First-principles data

bilayer of H-WSTe (S-W-Te from the bottom) on H-WSTe (Te-W-S from the bottom) sliding from AbA BcB to AbA CaC stacking, anion positions in capital letters, lowest atomic plane first by r2SCAN+rVV10 (remark: not checked against measurements) -> unit-cell parameter frozen at the single-layer value 3.350 Å, magnitude of the electrostatic potential step across a lone H-WSTe layer on this lattice 1.459 V, change in the vacuum-to-vacuum electric potential difference, top minus bottom 153.8 mV, reversible 2D polarisation P_⊥ (half the absolute change in perpendicular dipole moment per unit area) 0.681 pC/m, interlayer binding energy 22.16 meV/Å^2, interlayer slip barrier 17.31 meV per unit cell
gaseous ZnCl(OSiH3), name: chloro(siloxo)zinc by binary-encounter-Bethe (BEB) theory on G0W0 levels//ωB97X-D3(BJ) (remark: not checked against measurements) -> total electron ionization cross section at 12 eV 0.102 Å², total electron ionization cross section at 15 eV 1.41 Å², total electron ionization cross section at 20 eV 3.96 Å², total electron ionization cross section at 30 eV 7.57 Å², total electron ionization cross section at 50 eV 10.6 Å², total electron ionization cross section at 70 eV 11.4 Å²
Co(CO)₄ on Al/Co-terminated CoAl(110) with 2.2 preadsorbed CH₃CH(CH₂)CH₃ per nm², simulation cell of 0.91 nm² in the surface plane by RPBE//rev-vdW-DF2 (remark: the same calculation in rev-vdW-DF2 missed its lab check on clean surfaces; it may split as it lands) -> adsorption energy, with more negative values meaning stronger binding -2.08 eV
H loss from Si₂H₆* to give SiH₃SiH₂* and H* on the Si-terminated (110) facet of Mo₃Si already carrying 5.9 I adatoms per nm², simulation cell of 1.35 nm² in the surface plane by harmonic transition-state theory on rev-vdW-DF2 (remark: this method missed its lab check on clean surfaces' barriers; getting through the layer probably has a higher barrier) -> log₁₀(k_−1/s⁻¹), reverse step, per site with θ = 1 for each reacting adsorbate, T = 300 °C 10.5, log10(reaction probability per collision from the gas) at 300 °C, site blocking by the layer ignored -5.4
rhombohedral LaAlO₃ (R3̄c), Si atom occupying a La lattice site by DFT-r2SCAN -> nearest-neighbour Si–O distance, charge state +1 1.72 Å, distance of the Si atom from the lattice site, charge +1 1.25 Å, nearest-neighbour Si–O distance, charge state -1 1.85 Å, distance of the Si atom from the lattice site, charge -1 0.77 Å
gas-phase ion-pair formation e⁻ + TaCl4(OMe) → TaCl4⁻ + OCH3⁺ (rearranged) + e⁻ by CCSD(T)//ωB97X-D3(BJ) (remark: not checked against measurements; a ground state's spin is unsure) -> thermochemical onset at 0 K 9.50 eV
amorphous InGaZnO4, O atom (bonded to 1 Ga and 3 Zn; 3.40 Å from the defect) at an O vacancy holding one H (charge -1; as H on metal; the missing O was bonded to 3 In and 1 Zn; nearest metals In at 2.1 Å, In at 2.1 Å, In at 2.4 Å, Zn at 2.4 Å and Zn at 3.0 Å) by LAK on r2SCAN geometries (remark: such values missed their lab check; a learned potential made the glass; it may ionize in a larger cell; metals trap two of the electrons, and in HSE06 such forms are almost never as stable as charge +1) -> ¹⁷O quadrupolar coupling constant C_Q -2.00 MHz
orthorhombic Sb2Se3 (Pnma), Si on Se's site, on the 4c site with 3 Sb neighbours at a mean 2.87 Å by r2SCAN+rVV10 with HSE06 band edges (remark: such peaks were too low in GaN) -> vertical emission energy for radiative hole capture by the -2 state 0.42 eV
cubic PtAl₂ intermetallic (Fm3̄m), free-standing 2.29 nm thick (110) film, 11-layer slab by DFT-r2SCAN (remark: not checked against measurements) -> energy ΔE above the bulk crystalline phase (T = 0 K) 0.139 eV per atom, effective surface energy γ_eff at 0 K (excess energy per nominal area) 1.49 J/m²
α-cristobalite SiO₂(101) with a single-silanol surface concentration of 4.9 × 10¹⁴ cm⁻², reaction O-SiH2I* + N2O → O-SiHI(OH)* + N2 (oxidant's insertion; following O-H* + SiH2I2 → O-SiH2I* + HI; the grafted Si is bonded to one O of the surface), periodic cell with a 1.63 nm² cross section by transition-state theory on HSE06-D3(BJ)//r2SCAN+rVV10 (remark: not checked against measurements) -> log10 reaction rate (s⁻¹ per free site, from the gas, 1 Torr, 100 °C) -19.9, log10 reaction rate (s⁻¹ per free site, from the gas, 1 Torr, 200 °C) -15.0, log10 reaction rate (s⁻¹ per free site, from the gas, 1 Torr, 300 °C) -11.7, log10 reaction rate (s⁻¹ per free site, from the gas, 1 Torr, 400 °C) -9.4, log10(k_f/s⁻¹) at 100 °C starting from the adsorbed pre-reaction complex -14.1, log10(k_f/s⁻¹) at 200 °C starting from the adsorbed pre-reaction complex -8.5
interstitial oxygen in the Σ5 (210)[001] symmetrical tilt grain boundary of face-centred cubic Cu, 30-site bicrystal (narrowest width 3.6 Å, GBs 12 Å apart) with one O per 0.14 nm² of GB, stretched normal to the GB plane at 0 K with the lateral cell vectors frozen by DFT-r2SCAN (remark: less sure, as a step didn't converge; a rearranged structure's, as it gave way in part first, so it may depend much on the loading steps) -> mean transverse (lateral) stress at maximum normal stress, positive in tension 8.9 GPa
Rh(PF₃)₂* dissociation into Rh(PF₃)* and PF₃* on Rh(100) by rev-vdW-DF2 (remark: this method puts whole depositions too far uphill; a ligand is bound by another atom than usual) -> Δ_rE for separately adsorbed species -0.11 eV